Simulation summary

| Compound | Space group | System | Functional | Remark | Formation energy [eV per atom] |
|---|---|---|---|---|---|
| triclinic Hg2SnGeAsP3 | P1, No. 1 | - | PBEsol | - | 0.02 |
| tetragonal BaSrW2O8 | I-4, No. 82 | - | PBEsol | - | -2.70 |
| La4Cu8Ge2SbP5 | Fmm2 | - | PBEsol | - | -0.72 |
| hexagonal Ti3Ir2Ge3 | P-62m, No. 189 | - | r2SCAN | - | -0.68 |
| Li2HfBr6 | P-31m | sheet, 1 layer | LDA | doubtful: it includes the strain energy of another functional's geometry | -1.76 |
| orthorhombic TiAlCoCu2 | Cmcm, No. 63 | - | PBEsol | - | -0.38 |
| hexagonal ZrIrP | P-62m, No. 189 | - | HSE06 | doubtful: it includes the strain energy of another functional's geometry | -1.29 |
| monoclinic Mn4PSbAs2 | Cm, No. 8 | - | r2SCAN | doubtful: this method may have relaxed the cell to another structure than the given one | -0.38 |